compound, system, functional, remark, result
β-Si3N4, "iron-for-silicon substitution (Fe_{Si}), charge -2, 4 unpaired electrons, no free-carrier scattering, 1e20 defects/cm³, averaged over directions", HSE06 (partly with r2SCAN force constants) + T-matrix and Boltzmann transport, the same calculation in r2SCAN missed its lab check on dopants that give free carriers; the defect's scattering is probably a little low; leaves out scattering by the defect's spin or reorientation; may not be converged in the phonon mesh; this method makes the pure crystal's conductivity far too high; a defect's relative effect may be much too large, relative reduction in κ_ph (300 K) 65 %
Mo(NH3) → Mo + NH3 (gas phase), -, PBE0-D3(BJ)//ωB97X-D3(BJ), not checked against measurements; a ground state's spin is unsure, 0 K bond dissociation energy 0.24 eV
ZrCl4 on fluorinated anatase TiO2(101) (5.2 terminal and 5.2 bridging F per nm²), "coverage 0.86 per nm², intact", ωB97M-V//r2SCAN+rVV10, not checked against measurements, adsorption energy (negative if bound) -0.58 eV
gaseous RhCp(CO)(PEt3), -, PBE0-D3(BJ), -, permanent electric dipole moment 3.94 D; ε_HOMO -5.11 eV; calculated E_LUMO − E_HOMO 4.74 eV; ZPE 771.8 kJ mol⁻¹; standard molar entropy at 298 K 579 J/(mol K); ω of the strongest IR band (harmonic) 2037 cm-1
a-SiO2 slab with 4.1 surface OH per nm², "tricarbonyl(1,3-cyclohexadiene)ruthenium adsorbed on a full inhibitor layer of trimethoxy(propyl)silane (bound by Si(nPr)(OMe)3 + H* → SiC5H13O2* + CH4O; 2.8 per nm²), less one molecule per cell,, 1.45 nm² cell", ωB97M-V//r2SCAN+rVV10, not checked against measurements; one patch of a glass that a learned potential made; the slab has a lower form, non-dissociative adsorption energy (negative if bound) -0.77 eV
cluster of 2 Ni atoms on the bare GaAs(110) surface, "lowest form found, including any reaction with the surface", PBEsol, "the same calculation in r2SCAN+rVV10 missed its lab check; an atom lies within the surface; it reacts with the surface, and a lower structure may well be missing", "cluster binding energy per atom vs. separated adatoms on the surface (positive = bound) 0.01 eV; formation energy per metal atom (reference: bulk metal) 0.83 eV; average binding energy per atom of the supported cluster, free-atom reference (positive = bound) 4.62 eV"
bare W(110), "reaction [C2H3O2]* + Hf(OtBu)4 → OtBu* + [C2H3O2]Hf(OtBu)3* (Hf(OtBu)4 = tetrakis(tert-butoxo)hafnium) at a full inhibitor layer of acetic acid (bound by AcOH → C2H3O2* + ½ H2; 7.4 per nm²), less one molecule per cell,, 1.48 nm² cell, gas at 10 Pa", transition-state theory on optB88-vdW//r2SCAN+rVV10, "not checked against measurements; from a constrained structure, not a true saddle; with estimated vibrations", "lg(k/s⁻¹) for the reaction starting from the adsorbed state, 250 °C -52.1"
Al(CH3O)I* → Al(CH3O)* + I* on the Al-terminated Al3Ta(110) surface, -, harmonic transition-state theory on r2SCAN+rVV10//rev-vdW-DF2, the same calculation in rev-vdW-DF2 missed its lab check on barriers; the surface itself rearranges; a lower minimum than the products' lies just after the saddle, "log10 of the reverse rate coefficient in s⁻¹ per surface site at 300 °C, for unit coverages of the reacting species 10.1"